Simulation summary

r2SCAN+rVV10 gives Pb₃TiO₆ (C2/m, no. 12) a crystal density of 9.50 g/cc, an energy relative to competing phases of 53 meV atom⁻¹ and an energy of cohesion of 4.96 eV/atom.
a hydrogen-like model (on r2SCAN's band mass) gives Sc replacing Cd in chalcopyrite CdSnSb₂ (remark: a hydrogen-like estimate) a donor level below the CBM (HSE06) of 0.00 eV and a deepest defect level from the nearest band edge (HSE06) of 0.00 eV.
DFT (r2SCAN) predicts that Mg₂Pt₅Ge (Cmmm, no. 65) has a bulk modulus B0 of 189 GPa.
DFT (r2SCAN) gives LiAg₁₄In (I4/mmm, no. 139) a modulus of rigidity of 29 GPa and a Young modulus of 78 GPa.
DFT (r2SCAN) predicts that the Ti₈CN₇ (100) surface (Fm-3m, no. 225) has a H₂ adsorption energy ΔE_ads in the molecular state from r2SCAN of -0.10 eV.
DFT (r2SCAN) predicts that the MgTi₄N₅ (001) surface (I4/m, no. 87) has a WF of 2.68 eV.
DFT (r2SCAN) predicts that the (001) surface of Dy2Rh3Si5 (C2/c) has a γ_surf of 1.41 J m⁻².
GW (G₀W₀@r2SCAN) gives ScAlO3 perovskite (Pnma) a calculated electronic band gap of 7.70 eV.
r2SCAN+rVV10 predicts that Ca₂Zn₃Ge (Pmc2₁, no. 26) has a mean atomic volume of 20.2 Å³/atom.
DFT (r2SCAN) predicts that the Sc₇Al₈TiF₄₈ (100) surface (R-3, no. 148) has a γ_surf of 0.78 J m⁻².
r2SCAN+U predicts that PbTi₂SnO₆ (Amm2, no. 38) has a mean atomic volume of 13.5 Å³/atom.
DFT (r2SCAN) predicts that Sc₂HfSe₄ (Cmmm, no. 65) has a magnetic moment per atom of 0.00 μB/atom.